{"formula": "amorphous HfO2 with 6.7 OH per nm²", "case": "surface O atom (bonded to H and Hf, and to Mo of the adsorbate; 1.9 Å below the adsorbate-free surface's top heavy atom) beside intact adsorbed MoO2Cl2, coverage 0.84 per nm²", "xc": "PBEsol ΔSCF on r2SCAN+rVV10 geometries", "remark": "its lab check passed, but had no case like this; one small patch, and a learned potential made the glass", "O 1s BE (vs. E_vac of the adsorbate-free surface, one-point calibration to experiment) [eV]": 536.31, "ΔE_B(O 1s) relative to the substrate line [eV]": 1.80}
{"formula": "CCC* dissociation into C2* and C* on the Co/Si-terminated CoSi(100) surface", "xc": "rev-vdW-DF2", "remark": "not checked against measurements; the surface itself rearranges", "reaction energy E_rxn, non-interacting separate adsorbates [eV]": 0.67}
{"formula": "O vacancy decorated with 2 H atoms near the amorphous SiO2/amorphous InGaZnO4 interface", "case": "3.3 Å into the amorphous InGaZnO4 from interface 1", "xc": "HSE06", "remark": "one site in one model", "net spin moment, q = +2 [μ_B]": 0.00}
{"formula": "amorphous In-Zn oxide (In:Zn = 1:3)", "case": "O atom (of a hydroxyl; neighbours Zn at 1.98 Å (which has 4 O), In at 2.28 Å (5 O); H at 0.987 Å; 0.99 Å from the defect) at interstitial H (charge +1; as a hydroxyl; nearest metals Zn at 2.3 Å, In at 2.7 Å, Zn at 2.7 Å, Zn at 2.8 Å and In at 2.8 Å)", "xc": "LAK with a full core hole on r2SCAN geometries", "remark": "such values missed their lab check; a learned potential made the glass", "chemical shift of the O K absorption edge onset vs. the same atom with the defect absent [eV]": 1.71, "ΔE_centroid (O K-edge XAS, relative to the same atom without the defect) [eV]": 0.84}
{"formula": "InAl7N8", "sg": "Cm, no. 8", "case": "H interstitial (H_i), an ordered alloy", "xc": "DD-RSH-CAM", "d_min(H–N), q = +1 [Å]": 1.01, "d_min(H–Al), q = -1 [Å]": 1.77}
{"formula": "N_O in amorphous Ga-Zn oxide (Ga:Zn = 1:5)", "case": "charge -1, as a nitride ion, with N bonded to Zn at 1.83 Å, Zn at 1.96 Å, Zn at 1.98 Å, Zn at 1.99 Å", "xc": "r2SCAN", "remark": "a learned potential made the glass", "wavenumber of the highest harmonic normal mode of the defect in a frozen host [cm⁻¹]": 672, "Bader charge on that N atom [e]": -1.48}
{"formula": "the aqueous oxidation of the Si-Si bond of Si(OH)3-SiH3 (a cluster model of silicon) by HO2⁻", "case": "no further explicit waters, etchant at 1 mol/L, multistep oxidation", "xc": "DLPNO-CCSD(T)/CBS//B3LYP-D4 plus ωB97M-V/SMD solvation", "remark": "this method missed its lab check; with so few waters the separated reactants lie too high, so the etchant seems too reactive", "free energy of activation ΔG_act (25 °C, max. rise from reactants or any prior minimum) [kJ/mol]": 34.5, "log₁₀(k_TST/s⁻¹) per bond (25 °C, [etchant] = 1 M)": 6.7}
{"formula": "wz-GaN with a cation-site B concentration of 4.17%", "case": "(0001) film at -3% biaxial strain, one quasi-random Ga46B2N48 cell", "xc": "r2SCAN", "remark": "not checked against measurements", "thickness-mode electromechanical coupling coefficient kt² [%]": 0.2}